Computed values

crystal & symmetry & case & theory & remark & result \\
\hline
ScB2As3 & P-3m1 & - & DFT-LDA & - & density of states N(E) averaged over approximately E$_{F}$ ± 0.4 eV 0.515 states/eV per atom \\
ReAl$_{6}$ & Cmcm & uniaxially strained by +2.4% along [100] & GGA-PBEsol & - & density of states N(E) averaged over approximately E$_{F}$ ± 0.4 eV 0.245 states/eV per atom \\
In$_{2}$Al$_{4}$N$_{3}$Sb$_{3}$ & P3m1 & - & DFT-LDA & - & density of states N(E) averaged over approximately E$_{F}$ ± 0.4 eV 0.269 states/eV per atom \\
ordered W$_{0.5}$Mo$_{0.5}$N & P$\bar{6}$m2 & (0001) plane strained biaxially by +2.4%, remaining dimensions unchanged & vdW-DF-C09 & - & density of states N(E) averaged over approximately E$_{F}$ ± 0.4 eV 0.469 states/eV per atom \\
ZrMoSi$_{4}$ & P2 & - & GGA-PBE & - & density of states N(E) averaged over approximately E$_{F}$ ± 0.4 eV 0.316 states/eV per atom \\
TaW$_{2}$Mo$_{3}$C$_{6}$ & P3m1 & (0001) in-plane biaxial strain of +1.5% & revPBE & - & density of states N(E) averaged over approximately E$_{F}$ ± 0.4 eV 0.300 states/eV per atom \\
FeB-type hafnium monosilicide & Pnma & - & GGA-PBEsol & - & density of states N(E) averaged over approximately E$_{F}$ ± 0.4 eV 0.273 states/eV per atom \\
ZrPtGe & P$\bar{4}$3m & - & vdW-DF & - & density of states N(E) averaged over approximately E$_{F}$ ± 0.4 eV 0.686 states/eV per atom \\
Ag$_{5}$Au$_{3}$Sb$_{4}$ & Pmm2 & - & GGA-PBEsol & - & density of states N(E) averaged over approximately E$_{F}$ ± 0.4 eV 0.356 states/eV per atom \\
WTiMo₂Te₈ & No. 6 & biaxially strained by +4.5% in the (010) plane, cell otherwise fixed & PBE+D3(BJ) & - & density of states N(E) averaged over approximately E$_{F}$ ± 0.4 eV 0.513 states/eV per atom; ⟨σ$_{∥}$⟩ (tension positive) 4.333 GPa \\
NiPd & P4/mmm & ordered P4/mmm structure with 22% unlike-atom pairs & SCAN & - & density of states N(E) averaged over approximately E$_{F}$ ± 0.4 eV 1.117 states/eV per atom; spin polarization near the Fermi level -57.47 %; largest local magnetic moment (spin contribution) 0.867 μB \\
MnFe2Ni9 & P4/mmm & +2.25% biaxial strain in the (001) plane & WC & - & density of states N(E) averaged over approximately E$_{F}$ ± 0.4 eV 0.848 states/eV per atom; spin polarization near the Fermi level -34.28 %; largest local magnetic moment (spin contribution) 3.221 μB \\
TiCo$_{2}$NiSi$_{2}$ & Pmn2$_{1}$ & - & GGA-PBEsol & - & density of states N(E) averaged over approximately E$_{F}$ ± 0.4 eV 0.778 states/eV per atom \\
ordered Sn$_{0.75}$Si$_{0.25}$Se$_{2}$ & Pmmm & - & GGA-PBEsol & - & density of states N(E) averaged over approximately E$_{F}$ ± 0.4 eV 0.430 states/eV per atom \\
VO & I4/mmm & +1.8% shear strain between [110] and [001] & GGA-PBE & - & density of states N(E) averaged over approximately E$_{F}$ ± 0.4 eV 0.537 states/eV per atom; largest local magnetic moment (spin contribution) 2.010 μB; strain energy E$_{s}$ -0.135 meV/atom; shear component of the stress tensor -0.185 GPa \\
ordered Ta$_{0.75}$Nb$_{0.25}$SSe & P3m1 & - & GGA-PBEsol & doubtful & density of states N(E) averaged over approximately E$_{F}$ ± 0.4 eV 0.655 states/eV per atom \\